We ran HSE06-D3(BJ)//r²SCAN+rVV10 on the etch step (*Ge)GeF3 + HF(g) + HF(g) → *GeH + GeF4(g) + HF(g) (HF breaking the last Ge-Ge back bond, with a second HF as the proton's relay; once the site has reacted with 2 HF) on H/Ge(100)-(2×1) with H-Ge-Ge-H dimers (1.28 nm² cell) (remark: not checked against measurements) and found that its ΔE_ads of the co-adsorbed reactant pair (negative if favorable) is -0.66 eV and its energy of reaction for the most favourable site examined, with reactants and products at infinite separation is 0.53 eV.
When the reaction O-H* + HfCp(NMe2)3 → O-Hf(C5H5)(NMe2)2* + HNMe2 (HfCp(NMe2)3 = (cyclopentadienyl)tris(dimethylamido)hafnium) at a full inhibitor layer of 1,3-dimethylimidazol-2-ylidene (bound by IMe + H* → C5H9N2*; 0.8 per nm²) on amorphous HfO2 surface with an OH density of 6.7 nm⁻² (1.19 nm² cell) is calculated with r²SCAN+rVV10 (remark: one patch of a glass that a learned potential made), the r‡(H–N) for the reacting atoms is 1.35 Å, the r‡(Hf–O) for the reacting atoms is 2.11 Å, the r‡(O–H) for the reacting atoms is 1.18 Å and the r‡(Hf–N) for the reacting atoms is 2.18 Å.
We ran r²SCAN-D4/SMD//B3LYP-D4 on the solution-phase Si-Si bond oxidation of SiH2F-SiH3 (Si cluster model, oxidizer: H2O2, solvent: water) (3 further explicit waters, etchant at 1 mol/L, multistep oxidation) (remark: this method missed its lab check) and found that its Gibbs free energy of the reactant complex relative to the separated reactants at 25 °C is 22.3 kJ mol⁻¹, its free energy of TS1 with respect to the isolated reactants at 25 °C (Si–O formation with 2 H transfers) is 34.0 kJ mol⁻¹, its ΔG(INT) vs. separated reactants (adduct, 25 °C) is 30.2 kJ mol⁻¹, its Gibbs energy of the second transition state relative to the separated reactants (2 Si-O bonds form, Si-Si breaks, O-O breaks and 2 H transfers, 25 °C) is 38.5 kJ/mol and its Gibbs free energy change from the separated reactants to the product complex at 25 °C is -499.8 kJ mol⁻¹.
We ran HSE06 hybrid DFT on the O-site N dopant in amorphous InGaZnO (In/Ga/Zn = 4/1/1) (at an O site originally bonded to In at 2.08 Å, In at 2.12 Å, In at 2.13 Å) (remark: a learned potential made the glass; not checked against measurements, and a related check on crystals missed; the RPA puts such levels lower in energy; one site in one model) and found that its trap depth Ec − Et (1-/1+) is 0.09 eV.
When MoCl5 adsorbed on a full inhibitor layer of acetic acid (bound by AcOH → C2H3O2* + ½ H2; 7.4 per nm²), less one molecule per cell, on clean (110) surface of tungsten (1.48 nm² cell) is calculated with r²SCAN+rVV10 (remark: the adsorbed precursor is ionized, so this holds only at about one per cell), the d_min(Cl_molecule–H_inhibitor) is 2.65 Å, the precursor Mo height relative to the top of the undisturbed layer (highest heavy atom) is 3.5 Å and the Bader charge of the adsorbate is -0.84 e.
When the etch step (*Si)3SiF + Cl(g) → (*Si)2SiClF + *Si• (Cl• breaking the Si-Si back bond) on Si(111) whose top-layer Si atoms each carry one F (1.15 nm² cell) is calculated with RPBE//r²SCAN+rVV10 (remark: r2SCAN+rVV10 missed its lab check on barriers; a barrierless path may exist; its electronic state is in doubt; semilocal DFT tends to lower or remove radicals' barriers; the saddle may be that of another motion), the ETS − E_intermediate is 0.34 eV, the reverse activation energy from an intermediate is 0.37 eV and the max_(i<j) (Ej − Ei) along the reaction path is 0.34 eV.
When gaseous GeH2(SiH3) (name: dihydrido(silyl)germanium) is calculated with ωB97M-V without VV10//ωB97X-D3(BJ) (remark: not checked against measurements), the mean electronic polarisability at zero frequency is 10.2 Å^3.
We ran ωB97M-V//ωB97X-D3(BJ) on gaseous NH2F (name: fluoroamine) and found that its vertical ionisation energy (VIE) is 11.48 eV.
When R-type 2L-BN in a sliding-induced stacking transition from Ab Bc to Ab Ca (at +2% biaxial strain, sites lettered from the bottom, anions in capitals) is calculated with r²SCAN+rVV10 (remark: not checked against measurements), the line energy of a shear domain wall in the Frenkel-Kontorova model is 0.761 eV/nm, the EDW (tensile wall, FK model) is 1.174 eV/nm and the width of a tensile domain wall in the Frenkel–Kontorova model is 10.15 nm.
When HF2⁻-mediated Si–O bond scission in the SiO2 model cluster Si(OSiH3)2F-OSiH3 in water (3 further explicit waters, etchant at 1 mol/L, associative path) is calculated with B3LYP-D4/C-PCM (remark: this method missed its lab check; B3LYP-D4 and ωB97M-V disagree, so the saddle may be misplaced), the free energy difference at 25 °C between the two points that fix the ωB97M-V barrier (upper minus lower) is 75.9 kJ mol⁻¹.
We ran PW6B95-D3(BJ)//ωB97X-D3(BJ) on the gas-phase oxidative addition Ni(CO)3 + Si2H6 → Ni(SiH3)2(CO)3 (remark: the same calculation in ωB97M-V missed its lab check on activation energies) and found that its ΔH‡ (298 K, singlet path, vs. separated reactants) is 9.1 kJ mol⁻¹.
When a Si atom (bonded to 1 H at 1.48 Å and 3 C at 1.84 to 1.88 Å; bonded to the added H; 0.9 Å into the 4H-SiC from the interface at the Si face (0001) of 4H-SiC) at interstitial H (charge +1; 0.6 Å into the amorphous SiO2 from the interface at the Si face (0001) of 4H-SiC) in a stack of 4H-SiC with SiO2 films on its polar faces is calculated with PBEsol ΔSCF on HSE06 geometries (remark: atoms' shifts narrowly missed their lab check; one small model of the interface; the frozen core made Si's shifts 12% too large in test molecules), the ΔEB(Si 2p) relative to the mean EB inside the 4H-SiC without the defect is 0.37 eV, the initial-state term of the Si 2p XPS chemical shift, measured from the mean peak position within the 4H-SiC of the defect-free model is 0.17 eV and the core-hole screening component of the silicon 2p XPS shift from the mean peak position inside the 4H-SiC without the defect is 0.20 eV.
We ran scalar-relativistic CCSD(T) on an isolated neutral Cl–La atom pair (lowest electronic state found, spin-unrestricted) (remark: unlike r2SCAN's) and found that its N↑ − N↓ at 0.4 Å separation is 0.00, its N↑ − N↓ at 1 Å separation is 0.00, its N↑ − N↓ at 1.3 Å separation is 2, its N↑ − N↓ at 1.5 Å separation is 0.00, its N↑ − N↓ at 1.6 Å separation is 0.00 and its N↑ − N↓ at 2 Å separation is 0.00.
We ran r2SCAN meta-GGA on a Zn atom (bonded to 5 O at 2.04 to 2.23 Å) in amorphous InGaZnO_x (In/Ga/Zn molar ratio 5/1/3) (defect-free, quenched sample 2) (remark: such values missed their lab check; a learned potential made the glass; the sign means little, as η is near 1) and found that its nuclear quadrupole coupling constant C_Q of ⁶⁷Zn is -12.5 MHz and its asymmetry parameter η of the electric field gradient tensor is 0.94.
When the reaction N-[C3H7Cl2Si]* + Ru(EtCp)2 → N-Ru(EtCp)* + [C3H7Cl2Si]EtCp (Ru(EtCp)2 = bis(ethylcyclopentadienyl)ruthenium) at a full inhibitor layer of trichloro(propyl)silane (bound by Si(nPr)Cl3 + H* → SiC3H7Cl2* + HCl; 2.6 per nm²), less one molecule per cell, on a-Si3N4 surface bearing 4.3 NH2 groups and 4.3 NH groups per nm² (1.16 nm² cell, gas at 10 Pa) is calculated with transition-state theory on rev-vdW-DF2//r²SCAN+rVV10 (remark: not checked against measurements; a spectator ligand has slipped on or left its metal; from a constrained structure, not a true saddle; its edge-sharing tetrahedra may be unusually reactive; one patch of a glass that a learned potential made; the separated products may be too high; the slab has a lower form; with estimated vibrations), the common logarithm of the net per-site reaction rate in s⁻¹ at 150 °C, competition from other reactions ignored is -37.5, the common logarithm of the net per-site reaction rate in s⁻¹ at 250 °C, competition from other reactions ignored is -30.6 and the common logarithm of the net per-site reaction rate in s⁻¹ at 350 °C, competition from other reactions ignored is -25.9.
We ran CCSD(T)//ωB97X-D3(BJ) on dissociative electron capture by gaseous MnI2 to give MnI + I⁻ (remark: not checked against measurements) and found that its 0 K thermochemical limit for the reaction is 0.26 eV.
We ran r2SCAN meta-GGA on vacancy-compensated Sr-doped Pca2₁ ZrO2, Sr on 3.12% of cation sites and vacancies on 1.56% of O sites (clamped to the polar phase's (111) plane at +1% biaxial strain, in its own lowest orientation, one quasi-random Zr31SrO63 cell) (remark: not checked against measurements) and found that its shortest cell edge in the pseudocubic setting is 5.097 Å, its intermediate pseudocubic lattice parameter is 5.136 Å and its longest edge of the pseudocubic cell is 5.320 Å.
We ran LDA on r²SCAN+rVV10 geometries on a shorted FeCAP made of (001)-oriented Pca21 Hf0.5Zr0.5O2 and Mo(110) electrodes (8 cation planes thick, ordered alloy, bcc Mo strained to fit the film, abrupt single-domain model, polarization counted from cubic fluorite, with Y in place of all the outermost cations and 1/2 O removed for each outermost cation at its top interface, polarized toward the top interface) (remark: the same calculation in HSE06 missed its lab check) and found that its n-type Schottky barrier with polarisation pointing away from the interface is 1.21 eV, its electron Schottky barrier height with polarization pointing toward the interface is 0.64 eV, its p-type Schottky barrier with polarisation pointing away from the interface is 2.75 eV and its p-type SBH (polarization into the interface) is 3.32 eV.
When an N atom (in C2H6N; bonded to 2 C, and to Ir of the surface) of reacted ZrCp(NMe2)3 (split into C9H17N2Zr (on Ir) and C2H6N (on Ir)) on bare Ir(111) (coverage 0.98 per nm²) is calculated with PBEsol ΔSCF on r²SCAN+rVV10 geometries (remark: its lab check passed, but had no case like this; other products may be lower), the N 1s core-level binding energy relative to EF (calibrated against one experimental peak) is 397.79 eV.
When H2S adsorbed on clean cubic TaN(100) (distorted) (coverage 0.65 per nm², intact) is calculated with vdW-DF2 (remark: the thin slab distorts; the surface is metastable, as it has a lower form; at best metastable, as a reacted form is lower in r2SCAN+rVV10), the shortest interfacial S-Ta bond, adsorbate S to substrate Ta is 2.75 Å.
When the midpoint of the slip by 1/6[11-2] on (111) in a random fcc Ir0.833Ru0.167 alloy (without segregation) is calculated with r2SCAN meta-GGA (remark: rough), the dilation normal to the fault plane is 0.06 Å.
When H2 adsorbed on amorphous Ta2O5 slab with a surface OH density of 4.7 nm⁻² bearing the O-Ru(CO)3(tmm·H)* species from addition of Ru(tmm)(CO)3 to O-H* (1.27 nm² cell) is calculated with optB88-vdW//r²SCAN+rVV10 (remark: not checked against measurements; one patch of a glass that a learned potential made; the slab has a lower form), the energy change on adsorption of the intact molecule (negative if bound) is -0.29 eV.
We ran r2SCAN meta-GGA on a Zn atom (bonded to 4 O at 1.97 to 1.99 Å) in amorphous InGaZnO_x (In/Ga/Zn molar ratio 1/3/6) (defect-free, quenched sample 4) (remark: such values missed their lab check; a learned potential made the glass) and found that its nuclear quadrupole coupling constant C_Q of ⁶⁷Zn is -9.6 MHz and its asymmetry parameter η of the electric field gradient tensor is 0.29.
When an In dopant on a Ti site in titanium trialuminide (TiAl3) (I4/mmm, #139) is calculated with PBEsol on r²SCAN geometries (remark: not checked against measurements), the solution energy of In relative to bulk In and bulk Ti is 2.94 eV.